Pd5Al3 (I4/mmm), (112) slab
functional: DFT-r2SCAN
surface energy γ: 1.62 J m-2

CeB2C (R-3m), (01-15) slab
functional: DFT-r2SCAN
surface energy γ: 1.75 J m-2

Ca3Al2As4 (C2/c), (100) slab
functional: DFT-r2SCAN
surface energy γ: 0.69 J m-2

Cu16Al16TeSe16S15 (C2), (21-1) surface
functional: DFT-r2SCAN
surface energy γ: 0.58 J m-2

Mg3Hg12WS16 (I-43m), (310) slab
functional: r²SCAN+rVV10
remark: perhaps lowered by a distortion
surface energy γ: 0.32 J m-2

MnV2O5 (Cmcm), (100) slab
functional: r²SCAN+U+rVV10
surface energy γ: 1.07 J m-2

ZrTi2 (P6/mmm), (10-11) surface
functional: DFT (LDA)
surface energy γ: 2.08 J m-2

Mg2ZnO3 (Cmc21), (100) slab
functional: DFT-r2SCAN
surface energy γ: 1.38 J m-2

K2MnV2O7 (P-421m), (001) slab
functional: r²SCAN+U
surface energy γ: 0.35 J m-2

C16 Zr2Ni (I4/mcm), (111) slab, non-spin-polarized
functional: DFT-r2SCAN
surface energy γ: 1.97 J m-2

ScMoN2 (P63/mmc), (10-15) slab
functional: DFT-r2SCAN
surface energy γ: 1.59 J m-2

Y3Cu5 (Cmcm), (001) slab
functional: DFT-r2SCAN
surface energy γ: 1.24 J m-2

CsCl-type ScAu, (110) slab
functional: r²SCAN+rVV10
surface energy γ: 1.43 J m-2

ordered VW0.5Mo0.5 (Fm-3m), (111) slab
functional: DFT-r2SCAN
surface energy γ: 3.26 J m-2

Ca2Fe7O11 (C2/m), (11-1) slab
functional: r²SCAN+U+rVV10
surface energy γ: 1.34 J m-2

Mg3Pt (P63cm), (0001) slab
functional: DFT-r2SCAN
surface energy γ: 0.94 J m-2

Cs2KAuGe4 (Pmmn), (010) slab
functional: DFT-r2SCAN
surface energy γ: 0.22 J m-2

YPt8P2 (C2/m), (11-2) slab
functional: DFT-r2SCAN
surface energy γ: 1.55 J m-2

Fe3Ni3Pt2 (Pmmm), (100) slab
functional: DFT-r2SCAN
surface energy γ: 2.44 J m-2

Sr8Ta15PO48 (P1), (11-1) slab
functional: DFT-r2SCAN
surface energy γ: 0.95 J m-2

MgSnAsP (I212121), (012) surface
functional: r²SCAN+rVV10
surface energy γ: 0.86 J m-2

TlHP2O7 (P21/c), (100) surface
functional: r²SCAN+rVV10
surface energy γ: 0.58 J m-2

Cu2MoO4 (Fddd), (110) slab
functional: r²SCAN+U
remark: perhaps lowered by a distortion
surface energy γ: 0.31 J m-2

NaTlBaO3 (Cc), (131) surface
functional: DFT-r2SCAN
surface energy γ: 0.62 J m-2

YIn2Pb (P4/mmm), (212) slab
functional: DFT-r2SCAN
surface energy γ: 0.67 J m-2

L12 ScPt3, (211) slab
functional: DFT-r2SCAN
surface energy γ: 2.23 J m-2

ZnAlPS (R3m), (11-20) slab
functional: DFT-r2SCAN
surface energy γ: 0.79 J m-2

Ca6Sn2O (Fm-3m), (331) slab
functional: DFT-r2SCAN
remark: may be polar
surface energy γ: 0.86 J m-2

Zr6Rh7Al16 (Fm-3m), (110) slab
functional: DFT-r2SCAN
surface energy γ: 1.89 J m-2

La3ScO (Pm-3m), (100) slab
functional: r²SCAN+rVV10
surface energy γ: 1.05 J m-2

TaW (Fd-3m), (331) slab
functional: DFT-r2SCAN
surface energy γ: 3.26 J m-2

ordered Mg0.25Zn0.75Te (I-42m), (102) slab
functional: DFT-r2SCAN
surface energy γ: 0.33 J m-2